Computed values

- amorphous InGaZnO4 of low density (4.75 g/cm³), O atom (neighbours Ga at 1.84 Å (which has 4 O), In at 2.17 Å (5 O), In at 2.27 Å (4 O); 3.09 Å from the defect) at an O vacancy (charge +1; the missing O was bonded to 3 In and 1 Ga; nearest metals In at 2.0 Å, In at 2.3 Å, In at 2.5 Å, Ga at 2.7 Å and Zn at 3.5 Å): HSE06 on r2SCAN geometries (remark: a learned potential made the glass; this form is never the stable one in HSE06) s-projected atomic spin population (PAW sphere) 0.010 electrons, n_p↑ − n_p↓ within the atomic PAW sphere 0.054 electrons
- amorphous gallium zinc oxide with an atomic Ga:Zn ratio of 2:1, Ga atom (neighbours O at 1.84, 1.85 and 1.88 Å; nearest metal Ga at 2.88 Å; 1.62 Å from the defect) with the most spin in its sphere at an O vacancy (charge +1; the missing O was bonded to 2 Ga and 1 Zn; nearest metals Ga at 1.6 Å, Zn at 2.0 Å, Ga at 2.5 Å, Zn at 2.9 Å and Ga at 3.1 Å): HSE06 on r2SCAN geometries (remark: a learned potential made the glass; this form is never the stable one in HSE06) s-projected atomic spin population (PAW sphere) 0.132 electrons, n_p↑ − n_p↓ within the atomic PAW sphere 0.129 electrons, spin-up minus spin-down d occupation in the atom's PAW sphere 0.007 electrons
- amorphous Ga-Zn oxide (Ga:Zn = 5:1), Ga atom (neighbours O at 1.82, 1.86, 1.90 and 1.99 Å; nearest metal Ga at 2.93 Å; 1.94 Å from the defect) at an O vacancy (charge +1; the missing O was bonded to 3 Ga; nearest metals Ga at 1.8 Å, Ga at 1.9 Å, Ga at 2.9 Å, Zn at 3.7 Å and Ga at 3.7 Å): LAK on r2SCAN geometries (remark: a learned potential made the glass; this form is never the stable one in HSE06) s-projected atomic spin population (PAW sphere) 0.009 electrons, n_p↑ − n_p↓ within the atomic PAW sphere 0.010 electrons, spin-up minus spin-down d occupation in the atom's PAW sphere 0.008 electrons
- Ga2O3 (amorphous), Ga atom (neighbours O at 1.87, 1.93 and 1.96 Å; nearest metal Ga at 3.16 Å; 1.71 Å from the defect) with the most spin in its sphere at an O vacancy (charge +1; the missing O was bonded to 3 Ga; nearest metals Ga at 1.7 Å, Ga at 2.5 Å, Ga at 2.6 Å, Ga at 3.6 Å and Ga at 3.6 Å): LAK on r2SCAN geometries (remark: a learned potential made the glass; this form is never the stable one in HSE06) s-projected atomic spin population (PAW sphere) 0.222 electrons, n_p↑ − n_p↓ within the atomic PAW sphere 0.121 electrons, spin-up minus spin-down d occupation in the atom's PAW sphere -0.001 electrons
- a-In–Ga–Zn–O with cation ratio In:Ga:Zn = 5:1:6, O atom (neighbours Ga at 1.84 Å (which has 3 O), Zn at 2.07 Å (5 O), In at 2.21 Å (5 O), In at 2.56 Å (5 O); 2.49 Å from the defect) at an O vacancy holding one H (charge 0; as H on metal; the missing O was bonded to 3 In and 1 Ga; nearest metals In at 2.2 Å, Ga at 2.5 Å, In at 2.7 Å, In at 2.9 Å and Zn at 3.4 Å): HSE06 on r2SCAN geometries (remark: a learned potential made the glass; it may ionize in a larger cell; this form is never the stable one in HSE06) s-projected atomic spin population (PAW sphere) 0.005 electrons, n_p↑ − n_p↓ within the atomic PAW sphere 0.054 electrons
- amorphous indium zinc oxide with an atomic In:Zn ratio of 1:1, Zn atom (neighbours O at 1.94, 1.99, 2.07 and 2.21 Å; H at 1.78 Å; nearest metal In at 3.05 Å; 1.78 Å from the defect) at interstitial H (charge 0; as H on metal; nearest metals Zn at 1.7 Å, Zn at 1.8 Å, In at 2.4 Å, Zn at 3.2 Å and In at 3.3 Å): r2SCAN (remark: a learned potential made the glass; the structure isn't a minimum in HSE06; this form is never the stable one in HSE06) s-projected atomic spin population (PAW sphere) -0.009 electrons, n_p↑ − n_p↓ within the atomic PAW sphere 0.006 electrons, spin-up minus spin-down d occupation in the atom's PAW sphere 0.059 electrons
- amorphous Ga-Zn oxide (Ga:Zn = 1:1), Ga atom (neighbours O at 1.83, 1.84, 1.85 and 1.89 Å; nearest metal Zn at 2.98 Å; 4.67 Å from the defect) at an O vacancy (charge +1; the missing O was bonded to 1 Ga and 2 Zn; nearest metals Ga at 1.7 Å, Zn at 2.0 Å, Zn at 2.1 Å, Zn at 2.9 Å and Zn at 3.8 Å): r2SCAN (remark: a learned potential made the glass; this form is never the stable one in HSE06) s-projected atomic spin population (PAW sphere) 0.002 electrons, n_p↑ − n_p↓ within the atomic PAW sphere 0.002 electrons, spin-up minus spin-down d occupation in the atom's PAW sphere 0.001 electrons
- amorphous indium gallium oxide with an atomic In:Ga ratio of 1:5, H atom (neighbours Ga at 1.68 Å (which has 4 O), In at 2.00 Å (5 O); nearest O at 2.52 and 2.54 Å; H at 2.20 Å) at an O vacancy holding two H (charge +1; as two H on metals; the missing O was bonded to 1 In and 3 Ga; nearest metals Ga at 2.1 Å, Ga at 2.3 Å, In at 2.3 Å, Ga at 2.9 Å and In at 3.6 Å): HSE06 on r2SCAN geometries (remark: a learned potential made the glass; the structure isn't a minimum in HSE06; this form is never the stable one in HSE06) s-projected atomic spin population (PAW sphere) 0.018 electrons
- a-In–Ga–Zn–O with cation ratio In:Ga:Zn = 1:3:6, Zn atom (neighbours O at 1.89, 1.96 and 1.97 Å; nearest metal Zn at 2.58 Å; 1.96 Å from the defect) at an O vacancy holding one H (charge 0; as H on metal; the missing O was bonded to 4 Zn; nearest metals Zn at 2.0 Å, Zn at 2.0 Å, Zn at 2.0 Å, Zn at 2.2 Å and Zn at 3.2 Å): HSE06 on r2SCAN geometries (remark: a learned potential made the glass; it may ionize in a larger cell; this form is never the stable one in HSE06) s-projected atomic spin population (PAW sphere) 0.063 electrons, n_p↑ − n_p↓ within the atomic PAW sphere 0.056 electrons, spin-up minus spin-down d occupation in the atom's PAW sphere 0.010 electrons
- a-In–Ga–Zn–O with cation ratio In:Ga:Zn = 1:1:2, Zn atom (neighbours O at 1.95, 1.99, 2.06 and 2.12 Å; nearest metal Zn at 2.86 Å; 2.29 Å from the defect) at interstitial H (charge 0; as H on metal; nearest metals Zn at 1.7 Å, Zn at 2.3 Å, In at 2.7 Å, Ga at 2.7 Å and Zn at 3.0 Å): HSE06 on r2SCAN geometries (remark: a learned potential made the glass; this form is never the stable one in HSE06) s-projected atomic spin population (PAW sphere) -0.004 electrons, n_p↑ − n_p↓ within the atomic PAW sphere -0.004 electrons, spin-up minus spin-down d occupation in the atom's PAW sphere 0.004 electrons
- amorphous gallium zinc oxide with an atomic Ga:Zn ratio of 1:5, O atom (neighbours Ga at 1.84 Å (which has 3 O), Zn at 2.00 Å (4 O), Zn at 2.04 Å (4 O), Zn at 2.22 Å (4 O); 2.8 Å from the defect) at an O vacancy (charge +1; the missing O was bonded to 1 Ga and 2 Zn; nearest metals Ga at 1.8 Å, Zn at 1.9 Å, Zn at 2.0 Å, Zn at 3.2 Å and Ga at 3.2 Å): HSE06 on r2SCAN geometries (remark: a learned potential made the glass; this form is never the stable one in HSE06) s-projected atomic spin population (PAW sphere) 0.007 electrons, n_p↑ − n_p↓ within the atomic PAW sphere 0.063 electrons
- a-In–Ga–Zn–O with cation ratio In:Ga:Zn = 1:3:2, Zn atom (neighbours O at 1.93, 1.99, 1.99, 2.12 and 2.45 Å; nearest metal Zn at 2.86 Å; 5.49 Å from the defect) at an O vacancy holding one H (charge 0; as H on metal; the missing O was bonded to 1 In and 3 Ga; nearest metals Ga at 1.7 Å, In at 2.2 Å, Ga at 2.3 Å, Ga at 2.4 Å and Ga at 3.0 Å): LAK on r2SCAN geometries (remark: a learned potential made the glass; this form is never the stable one in HSE06) s-projected atomic spin population (PAW sphere) 0.002 electrons, n_p↑ − n_p↓ within the atomic PAW sphere 0.002 electrons, spin-up minus spin-down d occupation in the atom's PAW sphere 0.002 electrons